Task: estimate the MACE-MPA-0 (machine-learned potential) result for CuPt-ordered InAs$_{0.5}$Sb$_{0.5}$.
Answer: formation enthalpy -0.2 eV per atom

Task: estimate the r²SCAN result for Mg4SiGe [P4/mmm].
Answer: mean atomic volume 21 Å^3/atom